Calculated properties

When barium tetratitanate (Pmmn) is calculated with r²SCAN for the defects, against the other code's G0W0 band edges, the n-type pinning energy below the G0W0 conduction band minimum is 0.51 eV.

We ran DFT (r2SCAN) on a BaPd3Au2(111) slab (Cmmm) and found that its specific surface energy is 1.18 J m-2.